Computed values

NaCd2AlS4 (I-42m), on the lattice of AgCd2AlS4 / AK13 / orientationally averaged electronic relative permittivity ε_r,∞ 3.916 / static refractive index n(0) averaged over directions 1.979 / birefringence Δn (n_e − n_o) 0.014
monoclinic Lu2 Se7 Si2 (No. 12) / N12 (remark: doubtful) / orientationally averaged electronic relative permittivity ε_r,∞ 8.116 / static refractive index n(0) averaged over directions 2.849